First-principles data

Task: estimate the r2SCAN result for BaRh2Zn (No. 12).
Answer: density of states within about 0.4 eV of the Fermi level 0.685 states/eV per atom